Relaxed structures from a DFT study of In on Ga's site at the P core of the 90° Shockley partial in GaP (F-43m)

They can include metastable forms and reference structures, such as a clean host or a free molecule. Learned potentials proposed many of the starting structures, and made any amorphous part.

The defect in the dipole's cell (Ga287InP288), relaxed in r2SCAN:
576
Lattice="18.8726 -18.9398 0.0166 21.1277 18.9398 -0.0294 0 0 15.4207" pbc="T T T"
P 19.636 -16.181 0.023
Ga 21.833 -15.372 0.02
P 15.053 -13.035 0.02
P 21.741 -13.013 0.008
Ga 17.284 -12.238 0.016
P 10.552 -9.864 0.022
P 17.271 -9.868 0.01
Ga 8.273 -5.89 0.019
P 8.19 -3.521 0.022
Ga 3.674 -2.76 0.024
P 17.823 -0.415 -0.006
P 36.676 -0.421 0.046
Ga 1.084 0.4 0.027
Ga 26.684 0.372 -0.006
P 27.034 2.733 -0.001
P 34.028 2.706 0.017
Ga 29.329 3.503 0.034
Ga 36.266 3.533 -0.005
Ga 22.577 3.559 -0.012
P 16.073 5.945 -0.01
P 22.683 5.921 -0.011
P 29.399 5.889 0.015
Ga 18.283 6.723 -0.015
Ga 24.924 6.707 -0.005
Ga 31.657 6.677 0.009
P 18.302 9.073 -0.009
P 24.958 9.074 -0.006
Ga 13.882 9.827 0.004
Ga 20.514 9.866 -0.009
Ga 27.194 9.863 0.004
P 13.854 12.168 0.026
P 20.478 12.222 -0.003
P 27.173 12.236 -0.004
Ga 16.054 12.956 0.021
Ga 22.69 13.017 -0.006
P 22.592 15.377 -0.004
Ga 18.123 16.159 0.019
P 34.839 -3.644 0.088
P 3.349 -0.4 0.067
Ga 7.59 0.424 0.072
Ga 34.413 0.353 0.209
Ga 13.408 0.594 0.197
Ga 11.127 0.606 1.343
P 11.773 -3.441 1.804
P 27.922 -0.496 1.777
P 10.546 2.847 1.832
P 18.423 -13.013 1.942
P 25.04 -12.97 1.913
Ga 20.636 -12.221 1.936
P 13.922 -9.852 1.94
P 20.614 -9.861 1.929
P 27.225 -9.843 1.902
Ga 16.163 -9.066 1.941
Ga 22.828 -9.063 1.923
Ga 29.449 -9.114 1.907
P 29.442 -6.784 1.901
P 16.205 -6.694 1.94
P 22.868 -6.707 1.916
P 9.455 -6.638 1.943
Ga 18.453 -5.916 1.93
Ga 25.089 -5.928 1.905
Ga 11.714 -5.837 1.881
P 18.577 -3.552 1.933
P 25.198 -3.573 1.89
Ga 20.828 -2.751 1.918
Ga 27.419 -2.793 1.876
Ga 14.117 -2.72 1.905
P 21.105 -0.395 1.925
Ga 16.815 0.407 1.933
Ga 23.357 0.411 1.904
Ga 37.799 0.406 1.926
P 4.069 2.771 1.932
P 17.034 2.761 1.915
P 23.674 2.765 1.917
P 30.595 2.76 1.936
Ga 25.956 3.544 1.928
Ga 32.894 3.504 1.947
Ga 6.232 3.628 1.896
Ga 19.257 3.559 1.915
Ga 12.715 3.685 1.901
P 19.36 5.917 1.914
P 26.041 5.915 1.926
P 32.821 5.89 1.932
P 12.762 6.006 1.913
Ga 14.983 6.722 1.916
Ga 21.583 6.717 1.915
Ga 8.365 6.763 1.869
P 14.993 9.059 1.921
P 21.619 9.078 1.919
P 28.333 9.072 1.934
Ga 17.2 9.842 1.924
Ga 23.844 9.874 1.921
P 17.17 12.186 1.936
P 23.821 12.24 1.923
Ga 19.362 13.005 1.924
Ga 26.047 13.042 1.925
P 19.261 15.361 1.929
Ga 21.449 16.167 1.92
P 21.162 18.53 1.922
P 16.313 -16.175 1.953
Ga 18.526 -15.374 1.951
Ga 13.93 -12.234 1.952
Ga 9.44 -9.038 1.954
Ga 31.621 -5.96 1.964
P 31.56 -3.601 2.011
P 4.839 -3.53 1.958
Ga 33.737 -2.789 2.004
Ga 7.066 -2.7 1.986
P 14.593 -0.39 1.974
In 30.651 0.211 2.042
Ga 4.449 0.42 1.99
Ga 28.303 6.678 1.955
P 33.339 -0.468 2.135
P 6.745 -0.338 2.105
P 11.322 -0.359 3.568
Ga 26.774 0.338 3.654
P 23.912 -9.869 3.85
Ga 26.12 -9.099 3.836
P 26.127 -6.765 3.836
P 12.82 -6.637 3.842
Ga 28.349 -6.074 3.833
Ga 21.79 -5.908 3.843
P 28.341 -3.764 3.806
P 21.919 -3.548 3.836
Ga 24.155 -2.753 3.812
Ga 10.744 -2.667 3.781
P 24.489 -0.403 3.785
P 27.114 2.698 3.824
P 13.743 2.778 3.813
P 20.33 2.762 3.843
P 7.283 2.895 3.844
Ga 15.957 3.553 3.839
Ga 22.575 3.567 3.835
Ga 9.474 3.686 3.78
P 16.049 5.906 3.839
P 22.687 5.931 3.841
P 9.466 6.016 3.792
Ga 18.264 6.696 3.842
Ga 24.929 6.726 3.842
Ga 11.675 6.766 3.838
P 18.295 9.048 3.846
P 11.671 9.095 3.835
P 24.975 9.099 3.846
Ga 13.89 9.835 3.839
Ga 20.504 9.857 3.846
Ga 27.216 9.907 3.849
P 13.875 12.173 3.843
P 20.472 12.216 3.85
P 27.224 12.296 3.847
Ga 22.682 13.013 3.848
P 19.642 -16.172 3.885
Ga 21.841 -15.368 3.877
P 15.087 -13.005 3.878
P 21.741 -13.014 3.866
Ga 17.312 -12.219 3.874
Ga 23.942 -12.217 3.855
P 10.562 -9.862 3.878
P 17.289 -9.855 3.865
Ga 19.516 -9.068 3.859
Ga 12.798 -9.034 3.862
P 19.562 -6.706 3.853
Ga 15.088 -5.883 3.867
Ga 8.341 -5.788 3.875
P 34.873 -3.616 3.88
P 15.181 -3.509 3.874
P 8.363 -3.368 3.88
Ga 3.65 -2.765 3.876
Ga 17.475 -2.749 3.859
P 3.329 -0.403 3.881
P 17.792 -0.397 3.901
P 36.798 -0.401 3.875
Ga 1.088 0.41 3.874
Ga 13.536 0.411 3.898
Ga 20.051 0.407 3.864
Ga 34.575 0.413 3.857
P 34.101 2.757 3.871
Ga 29.455 3.416 3.9
Ga 36.322 3.57 3.861
P 29.441 5.835 3.88
Ga 31.683 6.679 3.86
Ga 16.068 12.975 3.857
P 22.575 15.373 3.85
Ga 18.162 16.171 3.856
Ga 30.466 -2.925 4.022
Ga 7.71 0.597 4.077
P 29.964 -0.648 4.605
Ga 9.979 0.603 5.201
P 27.891 -0.594 5.5
Ga 27.381 -2.893 5.723
P 33.588 -0.437 5.747
Ga 23.426 0.411 5.717
P 10.521 2.847 5.688
P 23.686 2.767 5.748
Ga 25.964 3.535 5.719
Ga 12.726 3.605 5.742
Ga 8.368 6.753 5.737
P 16.317 -16.174 5.833
Ga 18.53 -15.376 5.822
P 18.425 -13.014 5.807
P 25.038 -12.97 5.795
Ga 13.952 -12.219 5.805
Ga 20.638 -12.224 5.798
P 20.613 -9.863 5.79
P 13.932 -9.842 5.789
P 27.226 -9.848 5.765
Ga 16.173 -9.063 5.792
Ga 22.826 -9.067 5.777
Ga 29.444 -9.101 5.784
Ga 9.44 -9.035 5.8
P 29.45 -6.77 5.78
P 16.216 -6.694 5.783
P 22.86 -6.712 5.774
P 9.454 -6.637 5.802
Ga 31.671 -6.05 5.806
Ga 18.463 -5.914 5.78
Ga 25.08 -5.944 5.764
Ga 11.711 -5.834 5.788
P 31.664 -3.724 5.839
P 18.593 -3.551 5.773
P 25.161 -3.592 5.756
P 4.817 -3.549 5.796
P 11.763 -3.434 5.787
Ga 20.847 -2.75 5.764
Ga 33.79 -2.81 5.791
Ga 7.037 -2.716 5.792
Ga 14.086 -2.696 5.825
P 21.167 -0.398 5.759
Ga 4.316 0.423 5.828
Ga 16.686 0.406 5.829
Ga 37.827 0.41 5.817
P 4.059 2.779 5.796
P 17.017 2.754 5.771
Ga 32.949 3.542 5.81
Ga 6.234 3.627 5.796
Ga 19.246 3.552 5.766
P 19.354 5.912 5.77
P 26.046 5.91 5.755
P 32.848 5.914 5.788
P 12.752 5.951 5.754
Ga 14.968 6.706 5.761
Ga 21.578 6.713 5.765
Ga 28.299 6.698 5.767
P 14.986 9.048 5.762
P 21.615 9.074 5.772
P 28.33 9.084 5.772
Ga 17.196 9.833 5.77
Ga 23.839 9.869 5.771
P 17.173 12.18 5.771
P 23.813 12.232 5.774
Ga 19.365 13.005 5.779
Ga 26.037 13.029 5.769
P 19.268 15.363 5.782
Ga 21.457 16.172 5.785
P 21.198 18.539 5.796
P 6.53 -0.386 5.864
P 14.385 -0.338 5.939
P 30.718 2.68 5.853
Ga 31.407 0.377 6.09
P 9.792 -0.382 7.417
Ga 10.417 -2.69 7.631
P 24.54 -0.399 7.61
Ga 26.848 0.388 7.557
P 27.1 2.742 7.632
Ga 9.486 3.651 7.632
Ga 21.834 -15.37 7.745
P 15.07 -13.023 7.742
P 21.744 -13.01 7.729
Ga 17.297 -12.229 7.737
Ga 23.938 -12.181 7.714
P 10.558 -9.857 7.731
P 17.279 -9.86 7.725
P 23.924 -9.833 7.708
Ga 12.803 -9.064 7.72
Ga 19.508 -9.07 7.718
Ga 26.14 -9.057 7.692
P 12.847 -6.679 7.697
P 19.555 -6.705 7.713
P 26.171 -6.707 7.694
Ga 28.392 -5.953 7.702
Ga 8.271 -5.887 7.73
Ga 15.107 -5.911 7.715
Ga 21.786 -5.909 7.704
P 34.881 -3.653 7.701
P 28.459 -3.595 7.687
P 8.187 -3.52 7.733
P 15.231 -3.546 7.709
P 21.915 -3.544 7.698
Ga 3.673 -2.759 7.739
Ga 17.507 -2.763 7.706
Ga 24.153 -2.748 7.683
P 17.834 -0.411 7.702
P 36.792 -0.424 7.749
Ga 20.083 0.403 7.679
Ga 34.585 0.382 7.674
P 7.328 2.791 7.702
P 20.334 2.759 7.689
P 13.798 2.89 7.697
Ga 29.407 3.503 7.684
Ga 36.303 3.548 7.745
Ga 16.005 3.608 7.693
Ga 22.579 3.559 7.674
P 16.072 5.946 7.691
P 22.682 5.921 7.689
P 29.42 5.889 7.689
P 9.46 5.985 7.659
Ga 11.672 6.732 7.682
Ga 18.28 6.725 7.697
Ga 24.924 6.704 7.682
Ga 31.672 6.687 7.704
P 11.672 9.065 7.687
P 18.301 9.074 7.703
P 24.957 9.073 7.696
Ga 13.896 9.795 7.697
Ga 20.513 9.868 7.7
Ga 27.191 9.869 7.698
P 13.886 12.124 7.711
P 20.479 12.224 7.707
P 27.17 12.241 7.701
Ga 16.074 12.944 7.697
Ga 22.69 13.019 7.707
P 22.591 15.378 7.713
Ga 18.163 16.15 7.716
P 19.636 -16.178 7.76
Ga 30.694 -2.93 7.802
P 3.348 -0.399 7.793
Ga 1.087 0.403 7.782
Ga 7.586 0.422 7.78
P 34.074 2.72 7.753
Ga 13.404 0.593 7.914
P 31.322 -0.656 8.213
Ga 11.132 0.604 9.041
P 33.279 -0.631 9.341
P 11.772 -3.438 9.514
P 10.547 2.843 9.54
P 25.04 -12.971 9.628
P 20.61 -9.867 9.644
P 27.22 -9.844 9.618
Ga 22.826 -9.06 9.638
Ga 29.438 -9.114 9.628
P 29.437 -6.782 9.63
P 22.871 -6.703 9.63
Ga 18.448 -5.923 9.642
Ga 25.092 -5.913 9.621
Ga 11.713 -5.834 9.594
P 18.58 -3.556 9.642
P 25.202 -3.554 9.614
Ga 33.796 -2.934 9.635
Ga 20.834 -2.751 9.624
Ga 27.428 -2.785 9.613
Ga 14.119 -2.718 9.616
P 21.148 -0.397 9.606
P 27.706 -0.426 9.559
Ga 16.823 0.41 9.642
Ga 23.422 0.407 9.559
P 17.038 2.765 9.623
P 23.68 2.762 9.594
Ga 32.767 3.425 9.648
Ga 25.954 3.535 9.579
Ga 6.234 3.626 9.609
Ga 19.262 3.56 9.621
Ga 12.716 3.681 9.609
P 32.77 5.833 9.632
P 19.36 5.919 9.625
P 26.042 5.909 9.604
P 12.765 6 9.623
Ga 14.99 6.707 9.623
Ga 21.585 6.714 9.622
Ga 28.293 6.7 9.619
Ga 8.363 6.761 9.583
P 15.001 9.037 9.623
P 21.617 9.077 9.63
P 28.327 9.085 9.624
Ga 17.198 9.849 9.633
Ga 23.844 9.868 9.628
P 17.164 12.198 9.641
P 23.818 12.235 9.636
Ga 19.361 13.004 9.636
Ga 26.044 13.038 9.636
P 19.258 15.352 9.648
Ga 21.443 16.165 9.64
P 16.287 -16.229 9.699
Ga 18.499 -15.396 9.69
P 18.407 -13.033 9.665
Ga 13.893 -12.285 9.668
Ga 20.624 -12.229 9.655
P 13.905 -9.888 9.655
Ga 16.147 -9.088 9.655
Ga 9.439 -9.038 9.661
P 16.2 -6.709 9.654
P 9.454 -6.638 9.652
Ga 31.661 -6.113 9.67
P 31.66 -3.803 9.711
P 4.834 -3.534 9.673
Ga 7.062 -2.704 9.698
P 14.6 -0.389 9.684
Ga 4.445 0.417 9.714
Ga 29.893 0.392 9.699
P 30.42 2.708 9.653
P 4.072 2.769 9.651
P 21.128 18.521 9.659
P 6.743 -0.341 9.816
Ga 37.721 0.335 9.769
P 11.318 -0.358 11.276
Ga 26.134 -9.063 11.548
P 26.16 -6.713 11.549
P 21.907 -3.556 11.549
P 28.442 -3.611 11.544
Ga 24.141 -2.752 11.54
Ga 10.742 -2.667 11.491
P 24.418 -0.395 11.519
Ga 26.65 0.415 11.497
P 13.747 2.778 11.522
P 20.341 2.758 11.546
P 27.018 2.759 11.537
Ga 22.589 3.556 11.537
Ga 9.479 3.68 11.487
P 22.693 5.922 11.545
P 9.466 6.008 11.502
Ga 24.937 6.71 11.543
Ga 11.674 6.754 11.546
P 11.672 9.079 11.543
P 19.643 -16.187 11.604
Ga 21.838 -15.369 11.591
P 14.994 -13.139 11.592
P 21.742 -13.013 11.578
Ga 17.239 -12.294 11.587
Ga 23.944 -12.206 11.566
P 10.553 -9.875 11.586
P 17.253 -9.911 11.576
P 23.923 -9.851 11.561
Ga 19.487 -9.099 11.57
Ga 12.787 -9.049 11.572
P 19.546 -6.729 11.564
P 12.816 -6.648 11.552
Ga 28.38 -5.964 11.553
Ga 15.083 -5.891 11.577
Ga 21.776 -5.918 11.556
Ga 8.34 -5.793 11.585
P 34.88 -3.602 11.604
P 15.181 -3.514 11.582
P 8.362 -3.374 11.59
Ga 30.648 -2.861 11.592
Ga 3.642 -2.772 11.592
Ga 17.476 -2.751 11.565
P 30.806 -0.489 11.583
P 36.495 -0.458 11.59
P 3.316 -0.411 11.601
P 17.809 -0.398 11.601
Ga 33.05 0.298 11.619
Ga 1.06 0.388 11.606
Ga 13.538 0.412 11.605
Ga 20.077 0.403 11.556
P 33.824 2.579 11.594
P 7.289 2.89 11.553
Ga 36.181 3.386 11.581
Ga 29.306 3.537 11.577
Ga 15.962 3.554 11.55
P 16.05 5.908 11.556
P 29.388 5.908 11.565
Ga 18.265 6.702 11.554
Ga 31.654 6.662 11.567
P 18.289 9.058 11.561
P 24.977 9.087 11.551
Ga 13.907 9.775 11.555
Ga 20.502 9.857 11.559
Ga 27.215 9.899 11.556
P 13.902 12.091 11.561
P 20.464 12.215 11.568
P 27.223 12.289 11.556
Ga 16.059 12.983 11.57
Ga 22.676 13.008 11.563
P 22.565 15.366 11.57
Ga 18.179 16.215 11.575
Ga 7.711 0.593 11.781
Ga 9.992 0.604 12.921
P 27.636 -0.423 13.445
Ga 37.67 0.327 13.449
P 10.525 2.848 13.399
Ga 8.366 6.748 13.443
P 16.271 -16.233 13.528
Ga 18.489 -15.403 13.515
P 18.401 -13.039 13.511
P 25.038 -12.974 13.502
Ga 13.884 -12.292 13.511
Ga 20.619 -12.235 13.502
P 13.901 -9.894 13.494
P 20.605 -9.871 13.497
P 27.219 -9.855 13.471
Ga 16.145 -9.097 13.498
Ga 22.821 -9.063 13.485
Ga 29.433 -9.116 13.481
Ga 9.438 -9.041 13.511
P 29.434 -6.79 13.475
P 16.201 -6.72 13.49
P 22.863 -6.706 13.483
P 9.453 -6.642 13.511
Ga 31.658 -6.121 13.485
Ga 18.448 -5.93 13.488
Ga 25.083 -5.915 13.474
Ga 11.71 -5.836 13.495
P 31.651 -3.82 13.472
P 4.819 -3.556 13.506
P 18.58 -3.564 13.482
P 25.185 -3.558 13.47
P 11.764 -3.436 13.494
Ga 20.833 -2.76 13.477
Ga 27.406 -2.782 13.462
Ga 7.039 -2.723 13.501
Ga 14.087 -2.697 13.532
P 21.137 -0.405 13.48
Ga 4.326 0.421 13.531
Ga 16.696 0.406 13.531
Ga 23.381 0.412 13.467
Ga 29.833 0.37 13.453
P 30.392 2.692 13.514
P 4.067 2.776 13.501
P 17.023 2.755 13.481
P 23.665 2.766 13.476
Ga 32.738 3.416 13.528
Ga 19.256 3.548 13.475
Ga 25.932 3.55 13.486
Ga 6.24 3.625 13.504
Ga 12.73 3.604 13.451
P 32.76 5.827 13.506
P 12.755 5.948 13.464
P 19.359 5.91 13.479
P 26.034 5.92 13.484
Ga 14.971 6.703 13.485
Ga 21.586 6.706 13.476
Ga 28.284 6.708 13.502
P 14.986 9.044 13.499
P 21.617 9.068 13.482
P 28.324 9.09 13.491
Ga 17.189 9.847 13.488
Ga 23.844 9.859 13.481
P 17.153 12.198 13.501
P 23.814 12.224 13.484
Ga 19.351 13.009 13.498
Ga 26.039 13.02 13.482
P 19.244 15.36 13.51
Ga 21.433 16.171 13.502
P 21.114 18.527 13.506
Ga 33.77 -2.924 13.567
P 6.543 -0.391 13.574
P 14.39 -0.339 13.643
P 33.181 -0.64 13.906
P 31.194 -0.678 14.988
P 9.797 -0.384 15.135
Ga 10.42 -2.694 15.341
Ga 9.488 3.653 15.342
Ga 23.935 -12.185 15.418
P 23.918 -9.839 15.413
Ga 12.797 -9.07 15.423
Ga 19.501 -9.077 15.424
Ga 26.133 -9.066 15.398
P 12.843 -6.684 15.402
P 19.548 -6.712 15.42
P 26.157 -6.722 15.396
Ga 28.375 -5.978 15.395
Ga 15.103 -5.916 15.421
Ga 21.778 -5.914 15.412
P 21.9 -3.553 15.409
P 28.433 -3.637 15.374
P 15.227 -3.549 15.417
Ga 30.644 -2.943 15.358
Ga 17.502 -2.767 15.415
Ga 24.132 -2.75 15.4
P 24.422 -0.397 15.405
Ga 20.066 0.403 15.401
P 7.331 2.792 15.412
P 20.331 2.757 15.407
P 13.797 2.891 15.409
Ga 16.007 3.606 15.406
P 9.461 5.986 15.366
Ga 11.674 6.732 15.388
P 11.67 9.064 15.387
